crystal & symmetry & system & method & remark & result \\
\hline
Co & Fm$\bar{3}$m, No. 225 & (001) surface plane, 15.6 Å film & LDA & - & density of states within about 0.2 eV of the Fermi level 1.254 states/eV per atom; spin polarisation near the Fermi level -68.53 %; largest spin moment on one atom 1.780 μB \\
CoCu$_2$Ti & P4mm, No. 99 & (110) surface plane, 6.4 Å film & r2SCAN & doubtful & density of states within about 0.2 eV of the Fermi level 0.462 states/eV per atom \\
MgCuAs & P4/nmm & (001) surface, 12.5 Å film & PBE & - & density of states within about 0.2 eV of the Fermi level 0.084 states/eV per atom \\
Zr2N & P42/mnm & (100) surface, 8.1 Å film & PBEsol & - & density of states within about 0.2 eV of the Fermi level 1.048 states/eV per atom \\
ZrMoN$_2$ & P$\bar{6}$m2, No. 187 & (11$\bar{2}$0) surface plane, 8.8 Å film & PBEsol & - & density of states within about 0.2 eV of the Fermi level 0.502 states/eV per atom \\
PdNiGe & P4/nmm, No. 129 & (001) surface plane, 6.2 Å film & PBEsol & doubtful & density of states within about 0.2 eV of the Fermi level 0.115 states/eV per atom \\
Ta$_3$CN$_2$ & Amm2, No. 38 & (010) surface plane, 18.4 Å film & PBE & - & density of states within about 0.2 eV of the Fermi level 0.349 states/eV per atom \\
L12 NbCo$_3$ & Pm$\bar{3}$m, No. 221 & (111) surface plane, 12.4 Å film & PBEsol & - & density of states within about 0.2 eV of the Fermi level 1.376 states/eV per atom \\
MoPt2-type VPt$_2$ & - & (010) surface plane, 3.8 Å film & LDA & - & density of states within about 0.2 eV of the Fermi level 2.011 states/eV per atom \\
LaTe$_3$ & Cmcm, No. 63 & sheet, 2 layers & LDA (VWN) & doubtful & density of states within about 0.2 eV of the Fermi level 0.255 states/eV per atom \\
Hf$_2$Ga & I4/mcm, No. 140 & (101) surface plane, 8.3 Å film & PBEsol & - & density of states within about 0.2 eV of the Fermi level 0.982 states/eV per atom \\
PtPdZn$_2$ & Cmcm, No. 63 & (001) surface plane, 8.1 Å film & PBE & doubtful & density of states within about 0.2 eV of the Fermi level 0.390 states/eV per atom \\
W2Cr5 & C2/m & (110) surface, 8.0 Å film & PBEsol & doubtful & density of states within about 0.2 eV of the Fermi level 1.081 states/eV per atom \\
YCu & Pm-3m & (110) surface, 9.8 Å film & PBE & - & density of states within about 0.2 eV of the Fermi level 0.852 states/eV per atom \\
TaMoS$_4$ & Pmmn, No. 59 & sheet, 2 layers & PBE & - & density of states within about 0.2 eV of the Fermi level 0.439 states/eV per atom \\
CoNiAl$_2$ & Pmm2, No. 25 & (110) surface plane, 4.3 Å film & PBE & - & density of states within about 0.2 eV of the Fermi level 0.914 states/eV per atom \\
Ti$_2$HfCN$_2$ & I4/mmm, No. 139 & (110) surface plane, 6.6 Å film & r2SCAN & - & density of states within about 0.2 eV of the Fermi level 0.275 states/eV per atom \\
MnP-type NiSi & - & (001) surface plane, 14.1 Å film & PBE & - & density of states within about 0.2 eV of the Fermi level 0.431 states/eV per atom \\
EuB$_6$ & Pm$\bar{3}$m, No. 221 & (110) surface plane, 5.8 Å film & PBEsol & doubtful & density of states within about 0.2 eV of the Fermi level 0.561 states/eV per atom; spin polarisation near the Fermi level 63.98 % \\
ZrSi$_2$ & Cmcm, No. 63 & (001) surface plane, 3.7 Å film & LDA & - & density of states within about 0.2 eV of the Fermi level 0.580 states/eV per atom \\
FeMnSSe & R3m, No. 160 & (11$\bar{2}$0) surface plane, 3.5 Å film & r2SCAN & doubtful & density of states within about 0.2 eV of the Fermi level 0.402 states/eV per atom; spin polarisation near the Fermi level 62.19 % \\
TiFe & Pm$\bar{3}$m, No. 221 & (110) surface plane, 4.1 Å film & WC & - & density of states within about 0.2 eV of the Fermi level 1.470 states/eV per atom \\
PtPdSi2 & P21/m & (010) surface, 5.4 Å film & PBE & - & density of states within about 0.2 eV of the Fermi level 0.427 states/eV per atom \\
LiFe$_6$Ge$_4$ & R$\bar{3}$m, No. 166 & (0001) surface plane, 19.1 Å film & LDA & - & density of states within about 0.2 eV of the Fermi level 0.783 states/eV per atom; spin polarisation near the Fermi level -62.98 %; largest spin moment on one atom 1.815 μB \\
W3Ge2Si4 & Fmm2 & - & PBE & - & density of states within about 0.2 eV of the Fermi level 0.129 states/eV per atom \\
TiMoS4 & Cm & sheet, 2 layers & r2SCAN+rVV10 & - & density of states within about 0.2 eV of the Fermi level 0.492 states/eV per atom \\
Ni2AsBi & P-6m2 & (11-20) surface, 5.7 Å film & r2SCAN & - & density of states within about 0.2 eV of the Fermi level 0.694 states/eV per atom \\
TiTaSi$_4$ & F222, No. 22 & - & PBE & - & density of states within about 0.2 eV of the Fermi level 0.262 states/eV per atom \\
FeRh$_2$Ni & P$\bar{6}$m2, No. 187 & (11$\bar{2}$0) surface plane, 7.8 Å film & PBEsol & doubtful & density of states within about 0.2 eV of the Fermi level 1.961 states/eV per atom \\
NaBi$_3$ & P6$_3$/mmc, No. 194 & (0001) surface plane, 5.6 Å film & AM05 & - & density of states within about 0.2 eV of the Fermi level 0.626 states/eV per atom \\
Li$_2$PtSb & F$\bar{4}$3m, No. 216 & (110) surface plane, 18.0 Å film & PBEsol & - & density of states within about 0.2 eV of the Fermi level 0.325 states/eV per atom \\
Ti & - & (11-20) film, about 7 Å thick, with Ni for the outermost Ti & PBE & - & density of states within about 0.2 eV of the Fermi level 0.988 states/eV per atom \\